When the isolated neutral Tc–Ru diatomic system (Ru → Tc (at rest), vs. E_lab, classical scattering on the repulsive part of V(r), lowest state found) is calculated with scalar-relativistic r2SCAN (remark: not checked against measurements), the Sn(E = 203 eV) is 445 eV Å², the Sn(E = 610 eV) is 908 eV Å², the Sn(E = 2032 eV) is 1800 eV Å² and the Sn(E = 6097 eV) is 2910 eV Å².
When an isolated pair of neutral Ca and Ba atoms (lowest electronic state found, classical scattering by the repulsive part of the potential, Ba striking Ca at rest, by laboratory energy) is calculated with scalar-relativistic r2SCAN (remark: not checked against measurements), the Sn(E = 443 eV) is 788 eV Å² and the Sn(E = 1328 eV) is 1380 eV Å².
When the isolated neutral Mn–Pt diatomic system (Mn → Pt (at rest), vs. E_lab, classical scattering on the repulsive part of V(r), lowest state found) is calculated with scalar-relativistic r2SCAN (remark: not checked against measurements), the Sn(E = 128 eV) is 183 eV Å², the Sn(E = 384 eV) is 357 eV Å², the Sn(E = 1282 eV) is 691 eV Å² and the Sn(E = 3845 eV) is 1150 eV Å².
We ran scalar-relativistic r2SCAN on the isolated neutral Na–I diatomic system (Na → I (at rest), vs. E_lab, classical scattering on the repulsive part of V(r), lowest state found) (remark: not checked against measurements) and found that its Sn(E = 118 eV) is 114 eV Å², its Sn(E = 354 eV) is 205 eV Å², its Sn(E = 1181 eV) is 342 eV Å² and its Sn(E = 3543 eV) is 479 eV Å².
We ran scalar-relativistic r2SCAN on the isolated neutral Ba–Bi diatomic system (Ba → Bi (at rest), vs. E_lab, classical scattering on the repulsive part of V(r), lowest state found) (remark: not checked against measurements) and found that its Sn(E = 166 eV) is 536 eV Å², its Sn(E = 497 eV) is 1010 eV Å², its Sn(E = 1657 eV) is 1910 eV Å² and its Sn(E = 4971 eV) is 3180 eV Å².
When an isolated pair of neutral Sc and Lu atoms (lowest electronic state found, classical scattering by the repulsive part of the potential, Lu striking Sc at rest, by laboratory energy) is calculated with scalar-relativistic r2SCAN (remark: not checked against measurements), the Sn(E = 489 eV) is 651 eV Å², the Sn(E = 1468 eV) is 1230 eV Å², the Sn(E = 4892 eV) is 2270 eV Å² and the Sn(E = 14676 eV) is 3600 eV Å².
When an isolated pair of neutral Zn and Lu atoms (lowest electronic state found, classical scattering by the repulsive part of the potential, Lu striking Zn at rest, by laboratory energy) is calculated with scalar-relativistic r2SCAN (remark: not checked against measurements), the Sn(E = 368 eV) is 626 eV Å², the Sn(E = 1103 eV) is 1200 eV Å², the Sn(E = 3676 eV) is 2300 eV Å² and the Sn(E = 11028 eV) is 3890 eV Å².
When the isolated neutral Li–Pb diatomic system (Li → Pb (at rest), vs. E_lab, classical scattering on the repulsive part of V(r), lowest state found) is calculated with scalar-relativistic r2SCAN (remark: not checked against measurements), the Sn(E = 103 eV) is 16.0 eV Å², the Sn(E = 310 eV) is 25.5 eV Å², the Sn(E = 1033 eV) is 37.2 eV Å² and the Sn(E = 3100 eV) is 46.8 eV Å².
We ran scalar-relativistic r2SCAN on the isolated neutral H–Rb diatomic system (H → Rb (at rest), vs. E_lab, classical scattering on the repulsive part of V(r), lowest state found) (remark: not checked against measurements) and found that its Sn(E = 101 eV) is 2.53 eV Å², its Sn(E = 304 eV) is 3.20 eV Å², its Sn(E = 1012 eV) is 3.52 eV Å² and its Sn(E = 3035 eV) is 3.35 eV Å².
When the isolated neutral Ru–I diatomic system (I → Ru (at rest), vs. E_lab, classical scattering on the repulsive part of V(r), lowest state found) is calculated with scalar-relativistic r2SCAN (remark: not checked against measurements), the Sn(E = 226 eV) is 605 eV Å², the Sn(E = 677 eV) is 1180 eV Å², the Sn(E = 2256 eV) is 2180 eV Å² and the Sn(E = 6767 eV) is 3560 eV Å².
When the isolated neutral N–Ni diatomic system (Ni → N (at rest), vs. E_lab, classical scattering on the repulsive part of V(r), lowest state found) is calculated with scalar-relativistic r2SCAN (remark: not checked against measurements), the Sn(E = 519 eV) is 304 eV Å², the Sn(E = 1557 eV) is 537 eV Å², the Sn(E = 5190 eV) is 899 eV Å² and the Sn(E = 15571 eV) is 1150 eV Å².
We ran scalar-relativistic r2SCAN on the isolated neutral Si–Tc diatomic system (Si → Tc (at rest), vs. E_lab, classical scattering on the repulsive part of V(r), lowest state found) (remark: not checked against measurements) and found that its Sn(E = 129 eV) is 164 eV Å², its Sn(E = 386 eV) is 300 eV Å², its Sn(E = 1287 eV) is 494 eV Å² and its Sn(E = 3861 eV) is 711 eV Å².